Calculated properties

Within r2SCAN, a Ga atom (bonded to 5 O; to 4 O without the defect; 2.87 Å from the defect) at interstitial H (charge -1; as a hydroxyl; nearest metals Zn at 2.3 Å, In at 2.6 Å, In at 2.7 Å, In at 2.8 Å and Ga at 2.9 Å) in amorphous InGaZnO4 of low density (4.75 g/cm³) (remark: such values missed their lab check; a learned potential made the glass; metals trap two of the electrons, and in HSE06 such forms are almost never as stable as charge +1; includes a lasting rearrangement of the glass) is found to have a quadrupole coupling C_Q of ⁷¹Ga of 16.0 MHz and a field-gradient asymmetry η of 0.85.